* BiSc$_{6}$Se$_{3}$ (P2$_{1}$/m): PBEsol lowest optical phonon at the zone centre (negative if imaginary) 45.53 cm⁻¹
* Ni$_{3}$Pt$_{2}$Co (P-3m1): PBEsol lowest optical phonon at the zone centre (negative if imaginary) 57.03 cm⁻¹
* MgCa$_{4}$ (I4/m): PBEsol lowest optical phonon at the zone centre (negative if imaginary) 86.39 cm⁻¹
* Au$_{3}$Nb$_{2}$ (I4/mmm): SevenNet-0 (machine-learned potential) lowest optical phonon at the zone centre (negative if imaginary) 53.65 cm⁻¹
* GaCu$_{4}$Pd$_{7}$ (P-3m1): PBEsol lowest optical phonon at the zone centre (negative if imaginary) 58.04 cm⁻¹
* C40 niobium digermanide: PET-MAD-S 1.6 (machine-learned potential) lowest optical phonon at the zone centre (negative if imaginary) 121.7 cm⁻¹
* CdSr$_{2}$O$_{3}$ (Immm): PBEsol lowest optical phonon at the zone centre (negative if imaginary) 62.96 cm⁻¹
* Sn$_{2}$Ni$_{8}$Sb (Immm): PBEsol lowest optical phonon at the zone centre (negative if imaginary) 103.4 cm⁻¹
* AlCoIrHf (F-43m): PBEsol lowest optical phonon at the zone centre (negative if imaginary) 168.0 cm⁻¹
* Mn2Al3Si2 (Cm): SevenNet-0 (machine-learned potential) lowest optical phonon at the zone centre (negative if imaginary) 110.6 cm⁻¹
* Ti5NbZn6 (Immm): r2SCAN (remark: doubtful) lowest optical phonon at the zone centre (negative if imaginary) 109.9 cm⁻¹
* HfZr2Cu (P4/mmm): PBEsol lowest optical phonon at the zone centre (negative if imaginary) 94.30 cm⁻¹
* Pd$_{3}$AsSe (C2/m): PET-OMAD-S (machine-learned potential) lowest optical phonon at the zone centre (negative if imaginary) 54.50 cm⁻¹
* SnHfGe$_{2}$O$_{8}$ (Imm2): MACE-MPA-0 (machine-learned potential) lowest optical phonon at the zone centre (negative if imaginary) 91.17 cm⁻¹
* Ru$_{2}$LaB$_{2}$ (Fddd): PET-OMAD-S (machine-learned potential) lowest optical phonon at the zone centre (negative if imaginary) -95.64 cm⁻¹
* AlLuMgO$_{4}$ (R3m): PBEsol lowest optical phonon at the zone centre (negative if imaginary) 115.1 cm⁻¹
* Zn$_{2}$LaSrSi$_{2}$ (P-3m1): PBEsol lowest optical phonon at the zone centre (negative if imaginary) 94.55 cm⁻¹
* Au$_{3}$Pd$_{8}$ (C2/m): EAM (force field) lowest optical phonon at the zone centre (negative if imaginary) 51.18 cm⁻¹
* RhCaP (I4$_{1}$md): PET-MAD-S 1.6 (machine-learned potential) lowest optical phonon at the zone centre (negative if imaginary) 99.06 cm⁻¹
* CuPd$_{2}$V (P4/mmm): PBEsol lowest optical phonon at the zone centre (negative if imaginary) 109.8 cm⁻¹
* Ni$_{3}$CoNb$_{2}$ (P6$_{3}$/mmc): PBEsol lowest optical phonon at the zone centre (negative if imaginary) 72.22 cm⁻¹
* Cu$_{3}$AgCo$_{3}$ (R3m): EAM (force field) lowest optical phonon at the zone centre (negative if imaginary) 34.42 cm⁻¹
* TaLaN$_{2}$O (Pmc2$_{1}$): PBEsol lowest optical phonon at the zone centre (negative if imaginary) 74.89 cm⁻¹
* Ca2AuGa (Amm2): PBEsol lowest optical phonon at the zone centre (negative if imaginary) 85.70 cm⁻¹